## hexagonal gallium nitride, Ca dopant on a Ga site adjacent to a Fe dopant on a Ga site, charge -1, spin 5/2, about Cs symmetry, nucleus: Ca with 4 N at 2.22 to 2.24 Å, part of the defect, 3.17 Å from the atom with the most spin
r2SCAN on HSE06 geometries results
quadrupole coupling eQVzz/h of ⁴³Ca: -0.44 MHz
net spin on the atom (in its Voronoi cell): 0.014 electrons

## 2H-aluminum nitride, Ca dopant on an Al site adjacent to a Li dopant on an Al site, charge 0, spin 1/2, about C1 symmetry, nucleus: Ca with 5 N at 2.21 to 2.89 Å, part of the defect, 2.48 Å from the atom with the most spin
r2SCAN on HSE06 geometries results
quadrupole coupling eQVzz/h of ⁴³Ca: -1.48 MHz
net spin on the atom (in its Voronoi cell): 0.013 electrons

## β-gallium oxide [C2/m], Ca dopant on a Ga site adjacent to a Sn dopant on a Ga site, charge +1, spin 1/2, on the Ga site with 6 O at a mean 2.00 Å and the Ga site with 6 O at a mean 2.00 Å, about C1 symmetry, nucleus: Ca with 6 O at 2.12 to 2.32 Å, part of the defect, 2.3 Å from the atom with the most spin
hybrid DFT (HSE06) results
quadrupole coupling eQVzz/h of ⁴³Ca: -4.13 MHz
field-gradient asymmetry η: 0.25
net spin on the atom (in its Voronoi cell): -0.001 electrons
net s spin on the atom (in its PAW sphere): -0.001 electrons
net d spin on the atom (in its PAW sphere): -0.001 electrons